{"compound": "bare cubic TaN(100), distorted", "system": "reaction Ru(dmbd)(CO)3 → Ru(dmbd)(CO)2* + CO* (Ru(dmbd)(CO)3 = tricarbonyl(2,3-dimethylbutadiene)ruthenium), supercell area of 1.54 nm²", "method": "RPBE//r2SCAN+rVV10", "remark": "not checked against measurements; a structure isn't fully relaxed; its electronic state is in doubt; the ideal slab's distortion is peculiar to this cell", "ΔE, separated reactants → adsorbed products, annealed surface [eV]": -0.33}
{"compound": "bare Cu(111) surface", "system": "reaction HfCp(NMe2)3 → Hf(C5H5)(NMe2)2* + NMe2* (HfCp(NMe2)3 = (cyclopentadienyl)tris(dimethylamido)hafnium) at a full inhibitor layer of isopropanol (bound by iPrOH → C3H7O* + ½ H2; 3.4 per nm²), less one molecule per cell,, supercell area of 1.48 nm²", "method": "r2SCAN+rVV10", "remark": "the inhibitors move aside, over an unknown barrier", "reacting Hf–N bond distance at the saddle point [Å]": 3.61, "reacting N–Cu bond distance at the saddle point [Å]": 1.97}
{"compound": "amorphous Ta2O5 with 4.7 OH per nm², carrying the product of Ru(PhEt)(Et-chd) → RuC8H12* + C8H10* (and then C8H10 leaves to the gas)", "system": "reaction Ru(Et-chd)* + H2 → RuH(Et-chd·H)*, 1.27 nm² supercell, gas pressure 10 Pa", "method": "transition-state theory on rev-vdW-DF2//r2SCAN+rVV10", "remark": "not checked against measurements; a barrierless path may exist; a lower path may exist; includes a rearrangement of the surface; one patch of a glass that a learned potential made; the precursor's own reaction is doubtful; the slab has a lower form; with estimated vibrations", "log10(k/s⁻¹) from the adsorbed state at 250 °C": 5.8}
{"compound": "amorphous Al2O3 surface bearing 7.2 OH groups per nm²", "system": "reaction O-H* + WOCl4 → O-WOCl3* + HCl at a full inhibitor layer of aniline (bound by aniline + OH* → C6H6N* + H2O; 4.5 per nm²), less one molecule per cell,, 1.11 nm² supercell, gas pressure 10 Pa", "method": "transition-state theory on optB88-vdW//r2SCAN+rVV10", "remark": "not checked against measurements; from a constrained structure, not a true saddle; one patch of a glass that a learned potential made; the slab has a lower form; the true top may be higher; with estimated vibrations", "log10(r_net / s⁻¹) per site at 250 °C, competing reactions neglected": -12.3, "log10(r_net / s⁻¹) per site at 400 °C, competing reactions neglected": -9.7, "log10(r_net / s⁻¹) per site at 550 °C, competing reactions neglected": -8.0}
{"compound": "amorphous InGaZnO4 surface bearing 6.9 OH groups per nm²", "system": "(1-ethyl-1,4-cyclohexadiene)(ethylbenzene)ruthenium adsorbed, supercell area of 1.16 nm²", "method": "transition-state theory on rev-vdW-DF2//r2SCAN+rVV10", "remark": "not checked against measurements; crowded by its periodic images; one patch of a glass that a learned potential made; the slab has a lower form", "activation energy for molecular desorption from the Arrhenius equation at 250 °C [eV]": 0.91, "log10 of the molecular desorption rate constant in s⁻¹ at 150 °C": 7.6, "log10 of the molecular desorption rate constant in s⁻¹ at 250 °C": 9.7, "log10 of the molecular desorption rate constant in s⁻¹ at 350 °C": 11.1, "log10 of the molecular desorption rate constant in s⁻¹ at 450 °C": 12.1}
{"compound": "amorphous HfO2 surface bearing 6.7 OH groups per nm²", "system": "reaction Hf(NMe2)4 → HfC8H24N4(H)* (in which the surface's O-H bond parts, with what it took from the surface in brackets; Hf(NMe2)4 = tetrakis(dimethylamido)hafnium) at a full inhibitor layer of phenylphosphonic acid (bound by PhPO3H2 + OH* → PC6H5O3* + H* + H2O; 3.3 per nm²), 1.19 nm² supercell, gas pressure 10 Pa", "method": "transition-state theory on optB88-vdW//r2SCAN+rVV10", "remark": "not checked against measurements; one patch of a glass that a learned potential made; with estimated vibrations", "log10(k/s⁻¹) from the adsorbed state at 250 °C": -2.7}
{"compound": "bare Mo(110) surface", "system": "reaction Ta(NtBu)(NMe2)3 → C10H26N4Ta* + H* (by C-H scission; Ta(NtBu)(NMe2)3 = (tert-butylimido)tris(dimethylamido)tantalum) at a full inhibitor layer of (dimethylamino)trimethylsilane (bound by SiMe3(NMe2) → SiC5H14N* + ½ H2; 2.0 per nm²), supercell area of 1.54 nm²", "method": "r2SCAN+rVV10", "Bader charge of the reacting Mo atom at the transition state [e]": 0.16, "Bader charge of the reacting C atom at the transition state [e]": 0.29, "Bader charge of the reacting H atom at the transition state [e]": -0.31}
{"compound": "SiO2(101) (α-cristobalite, 4.9 Si-H/nm²)", "system": "(1-ethyl-1,4-cyclohexadiene)(ethylbenzene)ruthenium adsorbed, 1.63 nm² supercell, gas pressure 10 Pa", "method": "transition-state theory on r2SCAN+rVV10", "remark": "not checked against measurements", "log10 θ_mol,eq (fractional, non-reactive) at 250 °C": -8.6}
{"compound": "bare Co(0001) surface", "system": "H2 adsorbed on a full inhibitor layer of acetylacetone (enol) (bound by Hacac → C5H7O2* + ½ H2; 2.7 per nm²), supercell area of 1.47 nm²", "method": "transition-state theory on r2SCAN+rVV10", "remark": "this method missed its lab check on layers' densities and losses", "log10 of the molecular desorption rate constant in s⁻¹ at 450 °C": 13.2}
{"compound": "bare Ru(0001) surface", "system": "reaction Ru(tmm)(CO)3 → Ru(tmm)(CO)3* (between the inhibitors; Ru(tmm)(CO)3 = tricarbonyl(trimethylenemethane)ruthenium) at a full inhibitor layer of (3-aminopropyl)triethoxysilane (bound by APTES → SiC9H22NO3* + ½ H2; 1.3 per nm²), supercell area of 1.57 nm²", "method": "optB88-vdW//r2SCAN+rVV10", "remark": "not checked against measurements; the top may be a constrained point on the way into the layer", "ΔE‡ relative to the separated reactants [eV]": -0.27, "ΔE‡ (from the adsorbed state) [eV]": 0.47}
{"compound": "pristine TiN(100)", "system": "reaction Ru(tmm)(CO)3 → Ru(tmm)(CO)2* + CO* (Ru(tmm)(CO)3 = tricarbonyl(trimethylenemethane)ruthenium) at a full inhibitor layer of (dimethylamino)dimethyl(octyl)silane (bound by SiMe2(nOct)(NMe2) → SiC12H28N* + ½ H2; 1.1 per nm²), supercell area of 1.78 nm²", "method": "r2SCAN+rVV10", "remark": "not checked against measurements; other bonds change too", "reaction energy with the products still adsorbed, referenced to the separated reactants [eV]": -0.63}
{"compound": "bare W(110) surface", "system": "MoOF4 adsorbed on a full inhibitor layer of bis(dimethylamino)dimethylsilane (bound by SiMe2(NMe2)2 → SiC4H12N* + C2H6N*; 1.3 per nm²), supercell area of 1.48 nm²", "method": "transition-state theory on optB88-vdW//r2SCAN+rVV10", "remark": "not checked against measurements; with estimated vibrations", "log10 of the molecular desorption rate constant in s⁻¹ at 400 °C": 8.0, "log10 of the molecular desorption rate constant in s⁻¹ at 550 °C": 9.9}
{"compound": "model native oxide of Mo: a-MoO3, 4.1 OH nm⁻²", "system": "reaction O-H* + Ru(tmm)(CO)3 → O-Ru(CO)3(tmm·H)* (Ru(tmm)(CO)3 = tricarbonyl(trimethylenemethane)ruthenium) at a full inhibitor layer of pyridine (bound by pyridine → C5H4N* + H*; 2.0 per nm²), 1.46 nm² supercell, gas pressure 10 Pa", "method": "transition-state theory on r2SCAN+rVV10", "remark": "not checked against measurements; a structure isn't fully relaxed; from a constrained structure, not a true saddle; its electronic state is in doubt; one patch of a glass that a learned potential made; the product can fall back, so it assumes a further step that takes 1 s; with estimated vibrations", "log10(r_net / s⁻¹) per site at 150 °C, competing reactions neglected": -4.9, "log10(r_net / s⁻¹) per site at 250 °C, competing reactions neglected": -6.6, "log10(r_net / s⁻¹) per site at 350 °C, competing reactions neglected": -7.6}
{"compound": "Si(100)-(2×1), with one NH2 and one H on each dimer, and every NH2 on the same side of the row", "system": "reaction N-H* + HfCl4 → N-HfCl3* + HCl at a full inhibitor layer of butanethiol (bound by BuSH + NH2* → C4H9S* + NH3; 3.4 per nm²), less one molecule per cell,, 1.18 nm² cell", "method": "ωB97M-V//r2SCAN+rVV10", "remark": "not checked against measurements", "reaction energy with the products still adsorbed, referenced to the separated reactants [eV]": -0.22, "reaction energy to the fully separated products, referenced to the separated reactants [eV]": 0.11}
{"compound": "bare Cu(111) versus AlN(0001), with NH2 on three in four of the top Al atoms and NH3 on the rest", "system": "initial uptake of (cyclopentadienyl)trimethoxohafnium with no inhibitor, precursor at 10 Pa", "method": "transition-state theory on optB88-vdW//r2SCAN+rVV10 (no better than guessing on published processes)", "remark": "r2SCAN+rVV10 missed its lab check on sticking probabilities; first steps on ideal surfaces, not a film's selectivity; this approach missed its lab check on selectivity; uptake on AlN may be too low", "log10 of the ratio of the uptake rate on Cu(111) to that on AlN at 250 °C": 7.5}
{"compound": "amorphous Si3N4 with 4.3×10¹⁴ cm⁻² NH2 and 4.3×10¹⁴ cm⁻² NH", "system": "HfCl4 adsorbed on a full inhibitor layer of pinacolborane (bound by HBpin + H* → BC6H12O2* + H2; 1.7 per nm²), supercell area of 1.16 nm²", "method": "transition-state theory on rev-vdW-DF2//r2SCAN+rVV10", "remark": "not checked against measurements; one patch of a glass that a learned potential made; the slab has a lower form; with estimated vibrations", "activation energy for molecular desorption from the Arrhenius equation at 250 °C [eV]": 1.33, "log10 of the molecular desorption rate constant in s⁻¹ at 150 °C": 2.5, "log10 of the molecular desorption rate constant in s⁻¹ at 250 °C": 5.5, "log10 of the molecular desorption rate constant in s⁻¹ at 350 °C": 7.6}
{"compound": "AlN(0001) with every outermost Al atom capped by NH2 or NH3 in a 3:1 ratio, after MoOCl4 reacts at N-H* to give N-MoOCl3* and HCl", "system": "reaction MoOCl3* + H2 → MoHCl3(OH)*, 1.00 nm² supercell, gas pressure 10 Pa", "method": "transition-state theory on rev-vdW-DF2//r2SCAN+rVV10", "remark": "not checked against measurements; the polar slab has an unscreened field; the precursor's own reaction is doubtful; the product can fall back, so it assumes a further step that takes 1 s; with estimated vibrations", "log10(r_net / s⁻¹) per site at 150 °C, competing reactions neglected": -18.9, "log10(r_net / s⁻¹) per site at 250 °C, competing reactions neglected": -17.0, "log10(r_net / s⁻¹) per site at 350 °C, competing reactions neglected": -16.1, "log10(r_net / s⁻¹) per site at 450 °C, competing reactions neglected": -15.4}
{"compound": "wz-CoO(0001) with 5.7 bridging OH nm⁻², as a model of the native oxide on cobalt", "system": "tricarbonyl(trimethylenemethane)ruthenium adsorbed on a full inhibitor layer of (dimethylamino)trimethylsilane (bound by SiMe3(NMe2) + H* → SiC3H9* + C2H7N; 2.8 per nm²), less one molecule per cell,, supercell area of 1.40 nm²", "method": "optB88-vdW//r2SCAN+rVV10", "remark": "not checked against measurements; this method nearly closes the oxide's gap", "energy of molecular adsorption, with negative values meaning bound [eV]": -0.96}
{"compound": "bare Pt(111) surface", "system": "reaction HfCp(NMe2)3 → Hf(C5H5)(NMe2)2* + NMe2* (HfCp(NMe2)3 = (cyclopentadienyl)tris(dimethylamido)hafnium), 1.07 nm² supercell, gas pressure 10 Pa", "method": "transition-state theory on r2SCAN+rVV10", "remark": "this method missed its lab check on sticking probabilities; crowded by its periodic images; its electronic state is in doubt; other bonds change too; the saddle covers only part of the step; the saddle may be that of another motion", "log10 A (s⁻¹), reaction from the adsorbed state, 250 °C": 14.1, "log10(k/s⁻¹) from the adsorbed state at 250 °C": 9.5}